{"compound": "InGa2AlO6", "space_group": "Cm", "method": "SevenNet-l3i5 (machine-learned potential)", "volume [Å³ per atom]": 12}
{"compound": "SnWO5", "space_group": "No. 26", "system": "-2% uniaxial strain along [001]", "method": "DFT (PBEsol)", "energy relative to the unstrained cell [meV/atom]": 0.655, "uniaxial stress, positive in tension [GPa]": -0.669}
{"compound": "Ga2Al2PSb3", "space_group": "No. 6", "method": "MACE-MPA-0 (machine-learned potential)", "energy of formation [eV per atom]": -0.2}
{"compound": "CaZn2Si2", "space_group": "No. 129", "method": "DFT (PBEsol)", "density [g/cm³]": 4.275, "mean distance to the nearest neighbour [Å]": 2.574, "lattice constant a [Å]": 4.126, "lattice constant c [Å]": 10.36, "mean distance from the Si site to its first shell of neighbours [Å]": 2.483}
{"compound": "Mn4AsP3", "space_group": "No. 187", "method": "DFT (PBE)", "density [g/cm³]": 5.873, "mean distance to the nearest neighbour [Å]": 2.368, "lattice constant a [Å]": 3.402, "lattice constant c [Å]": 10.94, "mean distance from the P site to its 6 nearest neighbours [Å]": 2.363}
{"compound": "LiCuCl2", "space_group": "No. 123", "method": "DFT (PBEsol)", "hole mass (harmonic mean over directions) [m_e]": 1.800}
{"compound": "Fe2Co4InSi", "space_group": "R-3m", "system": "+3% biaxial strain in the (0001) plane, other dimensions held", "method": "DFT (PBE)", "remark": "doubtful", "density of states within about 0.2 eV of the Fermi level [states/eV per atom]": 0.339, "spin polarisation near the Fermi level [%]": 12.13}
{"compound": "AuBi", "space_group": "No. 123", "method": "SevenNet-l3i5 (machine-learned potential)", "energy of formation [eV per atom]": 0.1}
{"compound": "Sr2ZrRuO6", "space_group": "No. 123", "method": "DFT (PBEsol)", "remark": "not the ground state", "density [g/cm³]": 5.892, "mean distance to the nearest neighbour [Å]": 2.152, "lattice constant a [Å]": 4.027, "lattice constant c [Å]": 8.056, "mean distance from the Ru site to its 4 nearest neighbours [Å]": 1.986}
{"compound": "NiCu2Al", "space_group": "No. 216", "system": "at 3 GPa", "method": "rVV10", "density of states within about 0.2 eV of the Fermi level [states/eV per atom]": 0.410, "mean Fermi velocity [10⁵ m/s]": 7.986}
{"compound": "21R-SiC", "space_group": "R3m", "system": "+3% uniaxial strain along [0001]", "method": "Tersoff (force field)", "energy relative to the unstrained cell [meV/atom]": 15.09, "uniaxial stress, positive in tension [GPa]": 15.70}
{"compound": "Cd2SeTe", "space_group": "P-4m2", "method": "AM05", "calculated smallest direct gap [eV]": 0.363}
{"compound": "TlTaO4", "space_group": "No. 36", "system": "+1.6% biaxial strain in the (001) plane, other dimensions held", "method": "DFT (PBE)", "mean distance to the nearest neighbour [Å]": 2.060, "shortest distance from Tl to its first shell of neighbours [Å]": 2.317, "longest distance from Tl to its first shell of neighbours [Å]": 2.471}
{"compound": "AgMnFeF6", "space_group": "No. 150", "method": "DFT (r2SCAN)", "largest spin moment on one atom [μB]": 4.580}
{"compound": "R8 Si", "method": "DFT-LDA", "bulk modulus [GPa]": 85, "experimental value": "bulk modulus = 108 GPa (Si-XII (r8), pressure derivative fixed at 5, compression)"}
{"compound": "K2ZrO3", "space_group": "No. 62", "system": "+6.75% shear strain between [001] and [010]", "method": "hybrid DFT (HSE06)", "calculated smallest direct gap [eV]": 5.247}